With DFT-PBEsol, we obtain for HfNb4C5 (I4/mmm) a shear modulus μ of 214 GPa and a Young's modulus (Y) of 520 GPa.
With r2SCAN+rVV10, we obtain for trigonal Na2Ga4Th4N5 (P-3m1) a shear modulus μ of 21 GPa and a Young's modulus (Y) of 55 GPa.
With DFT (r2SCAN), we obtain for rhombohedral Sc7B2N5H2 (R3m) a shear modulus μ of 152 GPa and a Young's modulus (Y) of 358 GPa.
With DFT (r2SCAN), we obtain for orthorhombic CuGa2PN4 (Pmn2_1) a shear modulus μ of 106 GPa and a Young's modulus (Y) of 272 GPa.
With DFT (r2SCAN), we obtain for cubic tungstic oxide (Fd-3m) a shear modulus μ of 111 GPa and a Young's modulus (Y) of 262 GPa.
With r2SCAN+rVV10, we obtain for rhombohedral CaGe2As2 (R-3m) a shear modulus μ of 46 GPa and a Young's modulus (Y) of 108 GPa.
With r2SCAN+U, we obtain for cubic Lu3Fe5O12 (Ia-3d) a shear modulus μ of 77 GPa and a Young's modulus (Y) of 201 GPa.
Calculations on BaPtIn2 (Cmcm) with DFT (r2SCAN) yield a shear modulus μ of 25 GPa and a Young's modulus (Y) of 64 GPa.
Calculations on Heusler YAu2In (Fm-3m) with DFT (r2SCAN) yield a shear modulus μ of 24 GPa and a Young's modulus (Y) of 67 GPa.
Calculations on orthorhombic MgScInSe4 (Imma) with r2SCAN+rVV10 yield a shear modulus μ of 21 GPa and a Young's modulus (Y) of 57 GPa.
With DFT (r2SCAN), we obtain for rhombohedral RbTi3N4 (R-3m) a shear modulus μ of 112 GPa and a Young's modulus (Y) of 279 GPa.
Calculations on orthorhombic TaW3Ir4Pt4 (Amm2) with DFT (r2SCAN) yield a shear modulus μ of 149 GPa and a Young's modulus (Y) of 388 GPa.